Mo3Se2S2Te2 (Cm), at 3 GPa | HSE06 (remark: doubtful) | CBM effective mass 0.55 m0
SrSnHf2O6 (R3) | v2-sregTM (remark: doubtful) | CBM effective mass 1.11 m0